With RPBE, we obtain for W diffusion along the Σ13 (510)[001] symmetric tilt grain boundary in bcc Mo (remark: the same calculation in r2SCAN missed its lab check) a ΔE_sub of W relative to the most stable W state there of 0.00 eV, an energy difference between the substitutional W–vacancy pair on Mo sites and the most stable state of W there of 1.15 eV and an excess energy of interstitial or interstitialcy W over the most favorable W state there of 1.35 eV.

Calculations on Zn2SnO4 (P4122) with 12.5% Mo substitution for Sn (1.5×10²¹ cm⁻³) (without spin-orbit coupling, periodic arrangement of neutral dopant atoms, undoped bulk r2SCAN cell dimensions) with TASK on r²SCAN geometries (remark: not checked against measurements) yield a calculated ⟨EIB⟩ − EV of the lowest majority-spin gap impurity band of 1.92 eV, a calculated lowest majority-spin in-gap impurity band, lower edge relative to the valence band maximum of 1.82 eV, a calculated top of the lowest majority-spin impurity-derived gap band above Ev of 2.01 eV, a fractional occupation of the lowest-energy majority-spin impurity band in the gap of 100 %, a localisation on the Mo atom of the lowest majority-spin in-gap impurity band of 73 % and a fraction on the neighbours of Mo of the lowest majority-spin impurity band in the gap of 17 %.

Calculations on In_As near the HfO2/InAs(001) interface with In termination of the InAs (8.2 Å deep in InAs, measured from interface 1 (upper cation-terminated (001) face of InAs against HfO2), 4 In neighbours) with TASK (remark: one site in one model; one charge is only metastable; the same calculation in HSE06 missed its lab check) yield a thermodynamic charge transition level ε(-1/-2) referenced to the InAs valence band maximum of 0.89 eV.

With HSE06 ΔSCF on r²SCAN geometries, we obtain for a defect pair of C replacing O and Hf replacing Al in corundum (aluminum(III) oxide) (charge -1, atom: Hf with 1 C at 1.97 Å and 5 O at 1.99 to 2.18 Å, part of the defect) (remark: such values missed their lab check, which had only other elements; the frozen core may make Hf's shifts 10 to 20% too large) a Hf 4f BE shift referenced to the hafnium-on-aluminum defect with charge +1 of -2.99 eV.

Calculations on randomly distributed substitutional F on Si sites in cubic nickel disilicide (Fm-3m) (12.1 defects per 100 lattice sites, i.e. 18% of the Si sublattice) with DFT (PBEsol) (remark: the lattice partly rebuilt itself on relaxing; not fully relaxed) yield a typical nearest-neighbor distance d(F–F) of 2.50 Å, a typical dNN(F→Ni) of 2.04 Å, a typical dNN(F→Si) of 2.22 Å, a typical nearest-neighbor distance d(Ni–Ni) of 3.59 Å, a typical dNN(Ni→Si) of 2.26 Å and a typical nearest-neighbor distance d(Si–Si) of 2.58 Å.

With r²SCAN+rVV10 on rescaled rev-vdW-DF2 geometries, we obtain for one Sc atom filling a single Si vacancy 5.0 Å beneath the Ni/Si-terminated (010) facet of NiSi (crystal axes b, a, c in order of increasing length) (remark: the same calculation in rev-vdW-DF2 missed its lab check on pure metals) a formation energy of substitutional Sc on the Si site (referenced to the elemental solids) of 0.35 eV.

With rev-vdW-DF2, we obtain for solid Y(hmds)(C10H9)2 (C10H9 has SMILES Cc1cc2cccc[c-]2c1) (molecular crystal, SG P21/c, 4 f.u./primitive cell, hypothetical packing modeled on the Gd analog) (remark: this method missed its lab check on differences between like compounds; this functional's sublimation energies depend on the pseudopotentials) an electronic sublimation energy (no vibrational corrections) of 148.7 kJ/mol, a Δ_subH at 298 K (approximated by static Δ_subE − 2RT) of 143.7 kJ/mol, a cohesive energy of the crystal relative to unrelaxed molecules of 153.7 kJ/mol and a conformational energy change from the in-crystal to the relaxed gas-phase geometry of -5.0 kJ/mol.

With RPBE on rescaled r²SCAN geometries, we obtain for a single F atom inserted into amorphous W4N (ensemble average over cells, strongest binding site half occupied when equilibrated with ideal F2 gas) (remark: not checked against measurements; a most stable site has a host atom moved to another place, and a lower one may have been missed; the glass itself settled at a site, which makes this unsure; a cell of the glass isn't fully settled; a learned potential made the glass) a decimal logarithm of the gas-phase pressure in bar at 25 °C of -49.5, a decimal logarithm of the gas-phase pressure in bar at 100 °C of -37.8 and a decimal logarithm of the gas-phase pressure in bar at 400 °C of -17.1.

With DFT (r2SCAN), we obtain for an O atom (bonded to 1 Ga and 2 Zn; to 1 Ga and 3 Zn without the defect; 2.46 Å from the defect) at an O vacancy (charge 0; the missing O was bonded to 2 In and 2 Zn; nearest metals In at 1.9 Å, In at 1.9 Å, Zn at 2.2 Å, Zn at 2.3 Å and Ga at 3.4 Å) in InGaZnO4 quenched into the amorphous state at 3 K ps⁻¹ (remark: such values missed their lab check; a learned potential made the glass) a ¹⁷O C_Q of 5.24 MHz and an electric-field-gradient (EFG) asymmetry η of 0.58.

Calculations on substitutional P on the Si site with added H near the SiO2/4H-SiC{0001} interface (depth 3.2 Å in the 4H-SiC, SiO2 on Si-face (0001), interface 1) with HISS (remark: one site in one model; a metastable level in HSE06; the passivant doesn't stay bonded at the defect; the same calculation in HSE06 missed its lab check) yield a (+2/+1) charge transition level above the VBM of 4H-SiC of 1.70 eV.

Calculations on an ordered monolayer of the carboxylic acid C8H8O2 (R-COOH → RCOO* + H*, R = benzyl, H* on a surface anion) on bare monoclinic HfO2(001) (2.53 molecules per nm², 2 per cell) with rev-vdW-DF2 (remark: this kind of calculation missed its lab check; such tilts were far too large; includes a rearrangement of the surface) yield a tail tilt ⟨θ⟩ from the surface normal of 61.5 degrees.

Calculations on an O atom (bonded to 3 In and 1 Zn; 3.69 Å from the defect) at interstitial H (charge -1; as H on metal; nearest metals In at 1.8 Å, In at 1.9 Å, In at 3.0 Å, In at 3.5 Å and Zn at 3.6 Å) in non-crystalline In-Zn oxide of metal composition In:Zn = 5:1 with DFT (r2SCAN) (remark: not checked against measurements; a learned potential made the glass; usually not the lowest form at this charge; without the cell's charged background, about 0.2 eV higher per unit of positive charge; with the core hole its sign may differ) yield an initial-state ΔBE(O 1s) vs. the O mean in the defect-free film of 0.41 eV and a change in the atom's initial-state O 1s binding energy on introducing the defect of 0.11 eV.

With LAK on r²SCAN geometries, we obtain for an O atom (bonded to 3 In and 1 Ga at 1.84 to 2.65 Å) in amorphous In-Ga oxide (In:Ga = 2:1) (defect-free, quenched sample 5) (remark: such values missed their lab check; a learned potential made the glass) a ¹⁷O C_Q of -3.25 MHz.

Calculations on an In atom (bonded to 6 O; 2.78 Å from the defect) at an O vacancy with one H 3.0 Å away (charge -1; as H on metal; the missing O was bonded to 1 Ga and 2 Zn; the metals nearest to the vacant site are Ga at 1.6 Å, Zn at 1.7 Å, Zn at 2.0 Å, Zn at 3.0 Å and Zn at 3.2 Å) in a-InGaZnO (In:Ga:Zn = 5:1:3) with HSE06 on r²SCAN geometries (remark: such values missed their lab check, which had only other elements; a learned potential made the glass; it may ionize in a larger cell; metals trap two of the electrons, and in HSE06 such forms are almost never as stable as charge +1) yield a nuclear quadrupole interaction constant C_Q(¹¹⁵In) of -218 MHz.

Calculations on an O atom (bonded to 3 In; 3.97 Å from the defect) at interstitial H (charge +1; as a hydroxyl; nearest metals In at 2.6 Å, In at 2.6 Å, In at 2.6 Å, In at 2.7 Å and In at 2.8 Å) in amorphous In2O3 with HSE06 on r²SCAN geometries (remark: such values missed their lab check; a learned potential made the glass; the sign means little, as η is near 1) yield a ¹⁷O C_Q of 3.69 MHz.

Calculations on a single Nb adatom on Al(111) with r²SCAN+rVV10 (remark: this method missed its lab check on metal adatoms; functionals disagree on its spin) yield an adatom adsorption energy, E_ads = E(slab+atom) − E(slab) − E(atom) of -3.654 eV.

With transition-state theory with Eckart tunneling on PW6B95-D3(BJ)//ωB97X-D3(BJ), we obtain for the exchange reaction VCl4(g) + SiH(CH3)3(g) → VHCl3(g) + SiCl(CH3)3(g) (remark: not checked against measurements) a decadic logarithm of the reaction rate constant in cm³ per molecule per second at 100 °C in the high-pressure limit of -24.6, a decadic logarithm of the reaction rate constant in cm³ per molecule per second at 200 °C in the high-pressure limit of -22.4, a decadic logarithm of the reaction rate constant in cm³ per molecule per second at 300 °C in the high-pressure limit of -21.0 and a decadic logarithm of the reaction rate constant in cm³ per molecule per second at 400 °C in the high-pressure limit of -20.0.

Calculations on La replacing Sb in monoclinic BiSbTe3 (P2/m) (chemically ordered alloy, elemental reservoirs (Δμi = 0 for all species)) with r²SCAN+rVV10 with HSE06 band edges (remark: an unsure finite-size correction; not checked against measurements) yield a defect formation energy E^f for a mid-gap Fermi level of -3.75 eV and a ground-state defect charge for EF − EV = Eg/2 of 0.00 e.

With r²SCAN with HSE06 band edges, we obtain for interstitial W in cubic MgZn3Se4 (P-43m) (alloy with an ordered atomic arrangement) (remark: a lower state may be missing; spin-orbit coupling matters here, and is left out; less sure for a partly filled d or f shell; a charge may not be stable; the host's gap may be too narrow) a donor level (+1/0) above Ev of 2.35 eV, a donor level (+1/0) below Ec of 0.29 eV, an acceptor level (0/−1) above Ev of 2.50 eV and an acceptor level (0/−1) below Ec of 0.14 eV.

Calculations on anatase-phase TiO2 with 2 Nd substituted for Ti and 1 O atom removed in a cell of 16 formula units (most favorable arrangement found, cell and ions relaxed, space group Pm, axes referred to ideal anatase, a ≤ b) with DFT (LDA) (remark: the same calculation in r2SCAN+rVV10 missed its lab check; the anatase cell is partly reconstructed; functionals give different space groups; the cell is polar, so this may be a frozen ferroelectric's response) yield a polar soft-mode frequency ωSM along a of 36 cm^-1, a soft-mode frequency (E ∥ b) of 265 cm^-1, a c-axis soft-mode frequency of 316 cm^-1, a soft-mode share of the a-axis lattice permittivity of 0.34, a soft-mode fraction of the ionic dielectric tensor component ε_ion,bb of 0.25 and a proportion of the ionic dielectric response along c arising from the soft phonon of 0.14.

With HSE06 + one-dimensional multiphonon theory, we obtain for Mn on Si's site in 3C-SiC (F-43m) (net spin 3 μB at charge 0 and 4 μB at charge -1) (remark: the carrier changes its orbital on the way; such values missed their lab check badly, and real capture can be far faster) a direct MPE electron capture cross section at 300 K (initial charge 0) of 1.4e-15 cm², a direct MPE electron capture cross section at 150 K (initial charge 0) of 1.8e-15 cm², a direct MPE electron capture cross section at 450 K (initial charge 0) of 1.3e-15 cm², a Cn (300 K, direct multiphonon capture, defect charge q = 0 before capture) of 2.9e-08 cm³/s and an apparent activation energy for thermally activated electron capture, from σn(T) near 300 K, capture at charge 0 of -0.01 eV.

With rev-vdW-DF2, we obtain for the band of the O-C stretch of CH3 bonded to O (the 3rd highest in wavenumber of 3 such; one mode per cell) at the reacting site after the step O-H* + Hf(OMe)4 → O-Hf(OMe)3* + MeOH on low-cristobalite SiO2(101) (single-silanol coverage: 4.9 nm⁻²) (cell covering 1.6 square nanometres) (remark: the product may have lower forms) an avg. bond length (stretching bonds) of 1.431 Å.

With harmonic transition-state theory on optB88-vdW//rev-vdW-DF2, we obtain for the reaction Cu(hfac)(cod)* + O* → Cu(cod)* + CF3C(O)2CHC(CF3)O* on Cu(111) (cod: 1,5-cyclooctadiene, hfac: hexafluoroacetylacetonate) (remark: the same calculation in rev-vdW-DF2 missed its lab check on barriers; the saddle is only one stage's, and another may be higher; a lower minimum lies just before the saddle; DFT didn't follow the whole path) a log10(kf/s⁻¹) at 200 °C, per site at unit coverages of 13.0, a log10(kf/s⁻¹) at 300 °C, per site at unit coverages of 13.0 and a log10(kf/s⁻¹) at 400 °C, per site at unit coverages of 13.0.

Calculations on an O atom (bonded to 1 Ga and 3 Zn; 2.75 Å from the defect) at an O vacancy (charge 0; the missing O was bonded to 1 Ga and 2 Zn; nearest metals Ga at 1.5 Å, Zn at 1.5 Å, Zn at 2.2 Å, Zn at 3.2 Å and Zn at 3.6 Å) in non-crystalline Ga-Zn oxide of metal composition Ga:Zn = 1:5 with LAK on r²SCAN geometries (remark: such values missed their lab check; a learned potential made the glass) yield a ¹⁷O C_Q of 2.17 MHz.

With r²SCAN+rVV10, we obtain for RuO4 on an otherwise clean Pt(111) surface (molecularly adsorbed at 0.94 per nm²) a shortest interfacial O-Pt bond, adsorbate O to substrate Pt of 2.02 Å and a largest Ru-O bond length change upon adsorption of 0.109 Å.

With PBE0-D3(BJ)//ωB97X-D3(BJ), we obtain for the precursor complex in the gas-phase ligand metathesis of AlF3 with SiH(CH3)3 giving AlHF2 and SiF(CH3)3 (multiplicity = 1) (remark: not checked against measurements) an enthalpy change from the free reactants at 298 K of -70.2 kJ/mol.

Calculations on hydrogen interstitial near the interface between orthorhombic HfO2(100) and amorphous SiO2 (6.4 Å from interface 1 in a-SiO2, bonded to 1 O for q = +1 and to 1 Si for q = -1) with hybrid DFT (HSE06) (remark: one site in one model; a metastable level; the H stays a proton, with its electrons on the stack's own atoms; this method missed its lab check) yield a trap level Et(+1/0) referenced to EV of orthorhombic HfO2 of 4.71 eV, a (+1/0) charge transition level relative to the o-HfO2 CBM, measured downward of 1.32 eV, an ε(+1/0) − E_VBM, a-SiO2 of 5.17 eV and a conduction band minimum of amorphous SiO2 minus the (+1/0) charge transition level of 2.30 eV.

Calculations on Rh on Mo's site in 2H-MoS2 (P63/mmc) with hybrid DFT (HSE06) (remark: less sure for a partly filled d or f shell) yield an acceptor level (0/−1) below Ec of 0.68 eV.

With r²SCAN-D4/SMD//B3LYP-D4, we obtain for the oxidation of the Si–Si bond in the silicon cluster model Si(OH)3-SiH2SiH3 by HO2⁻ in aqueous solution (microsolvated by 3 additional H2O, c(etchant) = 1 mol/L, oxidation in multiple steps) (remark: this method missed its lab check) a relative Gibbs energy of the pre-reactive complex (25 °C, separated reactants as zero) of -25.1 kJ/mol, a first transition-state free energy referenced to the reactants at infinite separation (silicon–oxygen bond formation, 25 °C) of 9.9 kJ/mol, a G(adduct intermediate) − G(separated reactants) at 25 °C of -5.9 kJ/mol, a G(TS2) − G(separated reactants) for Si–O bond making, Si–Si and O–O bond breaking and H transfer at 25 °C of -10.8 kJ/mol and a ΔGPC relative to isolated reactants (T = 25 °C) of -541.6 kJ/mol.

With LAK with a full core hole on r²SCAN geometries, we obtain for an O atom (neighbours Zn at 1.89 Å (which has 4 O), Zn at 1.92 Å (4 O), Zn at 1.96 Å (4 O), Zn at 2.04 Å (5 O); 3.36 Å from the defect) at an O vacancy (charge +2; the missing O was bonded to 4 Zn; nearest metals Zn at 1.7 Å, Zn at 2.1 Å, Zn at 2.9 Å, Zn at 2.9 Å and Zn at 3.0 Å) in non-crystalline In-Zn oxide of metal composition In:Zn = 1:5 (broadening width 1 eV, energies corrected to reproduce the experimental peak in ZnO) (remark: such values missed their lab check; a learned potential made the glass) an O K-edge absorption onset at a cross section of 0.25 Mb of 532.20 eV, an intensity-weighted mean energy of the O K-edge absorption (528–548 eV) of 538.81 eV, a position of the 1st of 3 absorption peaks at the O K edge of 536.3 eV, an O K-edge absorption peak energy (2nd of 3 peaks) of 540.0 eV and a hν at O K-edge XAS peak 3 of 3 of 543.1 eV.

With rev-vdW-DF2, we obtain for the reaction SiI3N(CH3)2* → N(CH3)2* + SiI3* on Mo/Si-terminated tetragonal MoSi2(110) a breaking N-Si bond distance at the TS of 3.88 Å, a transition-state imaginary-mode wavenumber with immobile slab atoms, sign dropped of 201 cm^-1, a Bader charge on the adsorbate in the transition state (net) of -0.82 e and a ΔZPE‡ (forward) of -0.06 eV.

With DFT (r2SCAN), we obtain for an In atom (bonded to 6 O; 3.34 Å from the defect) at two interstitial H from a split H2 (charge 0; as one H on metal and a hydroxyl; the metals nearest to either H are Zn at 1.7 Å, Zn at 1.8 Å, In at 2.7 Å, Zn at 2.7 Å and Zn at 2.7 Å) in a-InGaZnO (In:Ga:Zn = 5:1:6) (remark: such values missed their lab check, which had only other elements; a learned potential made the glass) a nuclear quadrupole interaction constant C_Q(¹¹⁵In) of 155 MHz and an electric-field-gradient (EFG) asymmetry η of 0.36.